First-principles data

The initial uptake of tetrakis(dimethylamido)hafnium after the inhibitor (dimethylamino)trimethylsilane (100 Pa; a full layer wherever it stays) on pristine W(110) against hydroxylated m-ZrO2(-111) carrying 4.5 μ-OH per nm² (precursor pressure of 10 Pa) was studied in transition-state theory on rev-vdW-DF2//r²SCAN+rVV10 (no better than guessing on published processes) (remark: this method missed its lab check on sticking probabilities; first steps on ideal surfaces, not a film's selectivity; this approach missed its lab check on selectivity; uptake on W(110) may be too high), where its log10 of the uptake rate ratio of W(110) to ZrO2 at 150 °C equals 39.9.